Calculations on Hg replacing Tl (HgTl) in Tl₂Pb₂Se₃ (P1̄) (1 in 8) with DFT (PBEsol) yield a calculated energy separation between the highest filled and lowest empty states of 0.000 eV. With HSEsol, we obtain for a neutral F interstitial defect (Fᵢ) in ordered Mo₀.₅W₀.₅O₃ (P4mm) (32-atom cell) a calculated energy separation between the highest filled and lowest empty states of 1.277 eV, a net spin magnetisation per cell of 1 Bohr magnetons and a maximum site-projected spin moment of 0.744 Bohr magnetons. With HSE06 hybrid DFT, we obtain for a neutral La vacancy (VLa) (16-fold site) in La₅Ru₃Ga₂ (I2₁3) (40-atom cell) a calculated energy separation between the highest filled and lowest empty states of 0.000 eV. With MS2, we obtain for hexagonal tungsten silicide (P6₂22) a calculated energy separation between the highest filled and lowest empty states of 0.048 eV. Calculations on Fe replacing Ge (FeGe) in scheelite-type zirconium orthogermanate (1 in 8) with DSH yield a calculated energy separation between the highest filled and lowest empty states of 2.305 eV, a net spin magnetisation per cell of 4 Bohr magnetons and a maximum site-projected spin moment of 3.849 Bohr magnetons. Calculations on Bi substituting for Si in Ba3SiO5 (P-43m) (1 in 4) with DD-r²SCANH yield a calculated energy separation between the highest filled and lowest empty states of 3.125 eV, a net spin magnetisation per cell of 1 Bohr magnetons and a maximum site-projected spin moment of 0.219 Bohr magnetons. With DFT (PBEsol), we obtain for a neutral P-on-Zn antisite defect (PZn) in Zn₂PBr (P4̄m2) (32-atom cell) a calculated energy separation between the highest filled and lowest empty states of 0.217 eV. Calculations on Mo replacing Zr (MoZr) in Zr₃Au₂Al (Fd3̄m) (1 in 12) with DFT (PBEsol) yield a calculated energy separation between the highest filled and lowest empty states of 0.000 eV. With DFT (PBEsol), we obtain for S substituting for N (site 3 of 5) in In3Ga2N5 (R3m) (6.67% S) a calculated energy separation between the highest filled and lowest empty states of 0.000 eV. With DFT (PBEsol), we obtain for Cu substituting for Pd in MnPdO4 (P21/c) (1 in 6) (remark: doubtful: it relaxed to a cell whose proportions differ from the given one's by over 8%) a calculated energy separation between the highest filled and lowest empty states of 0.000 eV. With GAM, we obtain for KInH (R3̄m) a calculated energy separation between the highest filled and lowest empty states of 0.000 eV. With RS-DDH, we obtain for Si replacing As (SiAs) in ordered Cs₁.₅Na₁.₅As (R3̄m) (1 in 8) (remark: doubtful: the cell's symmetry or starting geometry may have kept it from a lower structure) a calculated energy separation between the highest filled and lowest empty states of 0.475 eV. With r²SCAN0, we obtain for Ru substituting for Sn in CaSnO3 (R-3) (1 in 8) a calculated energy separation between the highest filled and lowest empty states of 3.557 eV, a net spin magnetisation per cell of 2 Bohr magnetons and a maximum site-projected spin moment of 1.416 Bohr magnetons. With r²SCAN0, we obtain for Se replacing F (SeF) (site 3 of 3) in Ruddlesden-Popper K₃Ni₂F₇ (1 in 14) (remark: not the ground state) a calculated energy separation between the highest filled and lowest empty states of 2.434 eV, a net spin magnetisation per cell of 9 Bohr magnetons and a maximum site-projected spin moment of 1.824 Bohr magnetons. With HSE06 hybrid DFT, we obtain for a neutral V-on-Hf antisite (site 2 of 2) in Hf2TiVO8 (Pmmm) (36-atom cell) a calculated energy separation between the highest filled and lowest empty states of 1.958 eV, a net spin magnetisation per cell of 4 Bohr magnetons and a maximum site-projected spin moment of 0.916 Bohr magnetons. Calculations on SrRuTeO6 (P312) with WC yield a calculated energy separation between the highest filled and lowest empty states of 0.000 eV. Calculations on MnSn4Te5 (I4) with HSE06 hybrid DFT (remark: not the ground state) yield a calculated energy separation between the highest filled and lowest empty states of 0.094 eV and a maximum site-projected spin moment of 4.620 Bohr magnetons. Calculations on Rh replacing Mo (RhMo) in 3R-moly disulfide (R3m) (5% Rh) with rVV10 yield a calculated energy separation between the highest filled and lowest empty states of 0.165 eV. With DD-PBE0, we obtain for Ge substituting for S in zinc-blende CdS (F-43m) (1 in 16) a calculated energy separation between the highest filled and lowest empty states of 0.000 eV, a net spin magnetisation per cell of 2 Bohr magnetons and a maximum site-projected spin moment of 0.517 Bohr magnetons. Calculations on Ge replacing N (GeN) (site 5 of 7) in In₆AlN₇ (R3m) (3.57% Ge) with HSE06 hybrid DFT (remark: doubtful: the moment doesn't fit the electron count, so bands are partly filled on this k-mesh) yield a calculated energy separation between the highest filled and lowest empty states of 0.000 eV, a net spin magnetisation per cell of 1.247 Bohr magnetons and a maximum site-projected spin moment of 0.338 Bohr magnetons. With HSE06 hybrid DFT, we obtain for La replacing vanadium (La_V) in scheelite-type lutetium vanadate (25% La) a calculated energy separation between the highest filled and lowest empty states of 2.245 eV, a net spin magnetisation per cell of 2 Bohr magnetons and a maximum site-projected spin moment of 0.741 Bohr magnetons. With BLYP, we obtain for a neutral Zn vacancy (VZn) in a sheet of zinc thioindate (ZnIn₂S₄) (28-atom cell) (remark: doubtful: the moment doesn't fit the electron count, so bands are partly filled on this k-mesh) a calculated energy separation between the highest filled and lowest empty states of 0.000 eV. Calculations on Sn substituting for P in BaThP2O8 (C2/c) (1 in 8) with LC-ωPBE yield a calculated energy separation between the highest filled and lowest empty states of 8.271 eV, a net spin magnetisation per cell of 1 Bohr magnetons and a maximum site-projected spin moment of 0.736 Bohr magnetons. Calculations on O replacing F (OF) (next to 1 Sc) in ScAg₂CoF₇ (Imma) (1 in 28) with r²SCANh (remark: not the ground state; doubtful) yield a calculated energy separation between the highest filled and lowest empty states of 0.129 eV. With DFT (PBEsol), we obtain for Si replacing Al (SiAl) (site 2 of 5) in ordered Ga₀.₃₇₅Al₀.₆₂₅P₀.₆₂₅As₀.₃₇₅ (Cm) (20% Si) a calculated energy separation between the highest filled and lowest empty states of 0.000 eV. Calculations on Cl replacing S (ClS) in Al₂SSe₂ (I4₁md) (1 in 6) with DD-PBE0 yield a calculated energy separation between the highest filled and lowest empty states of 0.000 eV. With DFT-LDA, we obtain for Ge replacing Ga (GeGa) in chalcopyrite copper gallium ditelluride (25% Ge) a calculated energy separation between the highest filled and lowest empty states of 0.000 eV. Calculations on a neutral Co vacancy (VCo) in Rb₂CoNi₂S₄ (Fmmm) (36-atom cell) with r²SCANh yield a calculated energy separation between the highest filled and lowest empty states of 0.811 eV, a net spin magnetisation per cell of 5 Bohr magnetons and a maximum site-projected spin moment of 1.816 Bohr magnetons. With HSE06 hybrid DFT, we obtain for Ga4Al4N7P (Pm) a calculated energy separation between the highest filled and lowest empty states of 0.731 eV. With r²SCAN+D3(BJ)+SOC, we obtain for GaB₂P₃ (P3m1) a calculated energy separation between the highest filled and lowest empty states of 0.000 eV. Calculations on S substituting for N (4-fold site) in Li3H3N2 (Pm) (1 in 8) with mBJ yield a calculated energy separation between the highest filled and lowest empty states of 0.835 eV. With HSEsol+SOC, we obtain for double perovskite Sr₂LuBiO₆ a calculated energy separation between the highest filled and lowest empty states of 3.528 eV.